Within transition-state theory on r2SCAN+rVV10, the reaction O-H* + Hf(NMe2)4 → O-Hf(NMe2)3* + HNMe2 (Hf(NMe2)4 = tetrakis(dimethylamido)hafnium) at a full inhibitor layer of pivalic acid (bound by tBuCOOH + OH* → C5H9O2* + H2O; 2.8 per nm²), less one molecule per cell, on amorphous SiO2 with 4.1 OH/nm² (1.45 nm² slab cell, gas phase at 10 Pa) (remark: not checked against measurements; from a constrained structure, not a true saddle; one patch of a glass that a learned potential made; the slab has a lower form; the true top may be higher; with estimated vibrations) is found to have a base-10 logarithm of the per-site net rate in s⁻¹ at 150 °C, assuming no competing reactions of 1.0, a base-10 logarithm of the per-site net rate in s⁻¹ at 250 °C, assuming no competing reactions of -0.2 and a base-10 logarithm of the per-site net rate in s⁻¹ at 350 °C, assuming no competing reactions of -1.0. carborundum (P63mc) (4H structure, (10-10)[-12-10] shear strain applied, other strain components free to relax) was studied in r2SCAN, where its relative change in shear-plane spacing at 1.4% shear strain equals 0.0 %, its relative change in shear-plane spacing at 3.5% shear strain equals 0.1 %, its relative change in shear-plane spacing at 7% shear strain equals 0.4 %, its relative change in shear-plane spacing at 10.5% shear strain equals 0.8 %, its relative change in shear-plane spacing at 14% shear strain equals 1.4 % and its relative change in shear-plane spacing at 17.5% shear strain equals 2.1 %.